First-principles data

With SevenNet-0 (machine-learned potential), we obtain for B1 C1 Nb4 Te2 (space group P-3m1, no. 164) a shear modulus (Hill average) of 52.03 GPa, a Young's modulus (Hill average) of 139.5 GPa, an elastic constant C11 of 214.1 GPa, an elastic constant C12 of 123.9 GPa, an elastic constant C13 of 99.62 GPa and an elastic constant C33 of 242.9 GPa.
With HSE06@PBE, we obtain for a sheet of S1 Se3 W2 a theoretical band gap of 2.19 eV.
With LDA, we obtain for Ce1 Ga2 Sb1 Ti2 (space group P4mm, no. 99) (external pressure of 2 GPa) a density of states within about 0.2 eV of the Fermi level of 1.859 states/eV per atom, a spin polarisation near the Fermi level of 46.80 % and a largest spin moment on one atom of 0.588 μB.
Calculations on Ga1 Ge1 S4 Sb1 (space group I-4m2, no. 119) with RPBE yield an energy of formation of -0.15 eV/atom.